First-principles data

RuRh2Co (P4/mmm), (110) surface, 5.6 Å film by DFT-LDA → work function 5.25 eV
Ga₃NP₂ (No. 44), (010) surface, 5.5-Å-thick slab by HSE06 hybrid DFT → specific surface energy 1.00 J/m^2
Ti₈SiC₃ (No. 166), zirconium-on-titanium substitution (3-fold site), site fraction 1/16 by r²SCAN+SOC → ΔE_sub -0.43 eV
ScV₂ (No. 139), (110) surface, 9.0-Å-thick slab by HSE06 hybrid DFT (remark: doubtful: it includes the strain energy of another functional's geometry) → specific surface energy 2.13 J/m^2